Calculated properties

## Cs₂LiVS₄ (space group Fddd)
DFT-r2SCAN results
electron effective mass: 1.64 electron masses

## BaBiO₂Cl (space group Cmcm), +2% isotropic strain within the (001) plane
DFT (LDA) results
electron effective mass: 0.84 electron masses

## nitratine (NaNO3) (space group R-3c), +0.75% shear strain between [0001] and [11-20]
DFT-PBEsol results
remark: doubtful
electron effective mass: 2.35 electron masses

## Sr₂ZrTiO₆ (space group P4mm), at p = 2 GPa
DFT-PBEsol results
electron effective mass: 0.62 electron masses

## Zn₂SeTe (space group P3m1), -1.2% uniaxial deformation along [0001]
PBE+D3(BJ) results
electron effective mass: 0.10 electron masses

## Sc₄In₃N₇ (space group C2/m), +2% strain along [010], no Poisson relaxation
DFT-PBE results
electron effective mass: 0.91 electron masses

## CdZnTe₂ (space group P3m1)
DFT-PBE results
electron effective mass: 0.06 electron masses

## ZnCdSb₂O₇ (space group Imma)
DFT-PBEsol results
electron effective mass: 0.19 electron masses

## Lu2InGaO6 (space group P-3m1), on the lattice of Sc2InGaO6
mBJ results
electron effective mass: 0.40 electron masses

## GaSe (space group C2/m)
rev-vdW-DF2 results
electron effective mass: 0.23 electron masses
experimental value: GaSe (phase not stated): electron mass = 1.6 m_e (along c, indirect-gap conduction band minimum)

## Zn₃S₂Se (space group P3m1), ε_biax = +4.5% in the (0001) plane, all other strains zero
DFT-PBEsol results
electron effective mass: 0.12 electron masses

## rock-salt AgCl (space group Fm3̄m), +0.75% uniaxial deformation along [110]
rSCAN results
electron effective mass: 0.28 electron masses
experimental value: unstrained AgCl (Fm-3m): electron mass = 0.43 m_e (polaron mass, cyclotron resonance)

## GeC₂O₆ (space group C222)
DFT (LDA) results
electron effective mass: 0.77 electron masses

## Al₅P₄As (space group Imm2), -3% strain along [100], no Poisson relaxation
WC results
remark: doubtful
electron effective mass: 0.32 electron masses

## BePbSSe (space group R3m)
AM05 results
remark: doubtful: it relaxed to a cell whose proportions differ from the given one's by over 8%
electron effective mass: 0.46 electron masses

## SrCaPI (space group Pmm2)
optB88-vdW results
electron effective mass: 0.32 electron masses

## Mg₂TiGeO₆ (space group R3)
DFT-PBEsol results
electron effective mass: 1.37 electron masses

## LuYIn₂O₆ (space group P3m1), at p = 9 GPa
rSCAN results
electron effective mass: 0.33 electron masses

## Hf₃TiSe₈, two-dimensional crystal, in-plane uniaxial ε = +0.5%, ⊥ shortest lattice translation
GLLB-SC results
electron effective mass: 0.48 electron masses

## YSc₂Al₃N₆ (space group Cm)
DFT-PBEsol results
electron effective mass: 0.33 electron masses

## ScAlN₂ (space group Cm), -1.5% uniaxial deformation along [001]
DFT-r2SCAN results
electron effective mass: 0.90 electron masses

## Ga2PAs (space group P-4m2), on the lattice of Al2PAs
DFT-PBEsol results
electron effective mass: 0.06 electron masses

## Al₃NP₂ (space group I4̄m2)
PW91 results
electron effective mass: 0.22 electron masses

## RbScTi₂O₆ (space group I4̄2m), at p = 10 GPa
DFT-PBEsol results
electron effective mass: 1.23 electron masses

## Sr2ZrSnO6 (space group P4/mmm)
DFT (LDA) results
electron effective mass: 0.37 electron masses

## Pb₂ZrTiO₆ (space group P4mm)
DFT-r2SCAN results
remark: doubtful
electron effective mass: 1.01 electron masses

## Al₂AsSb (space group R3m)
DFT-r2SCAN results
electron effective mass: 0.12 electron masses

## SnSiO4 (space group I-4m2)
DFT (LDA) results
electron effective mass: 0.32 electron masses

## Al2Ge4O11 (space group P-1)
rev-vdW-DF2 results
electron effective mass: 0.43 electron masses

## La₃Ti₂N₃O₄ (space group I4̄m2), ε_biax = -4.5% in the (001) plane, all other strains zero
DFT-PBE results
electron effective mass: 0.38 electron masses

## chalcopyrite CuBS₂, -2.4% isotropic strain within the (001) plane
DFT-PBEsol results
remark: doubtful
electron effective mass: 0.46 electron masses

## GeSi2O6 (space group C2), +3% shear strain between [100] and [010]
DFT-PBE results
electron effective mass: 0.54 electron masses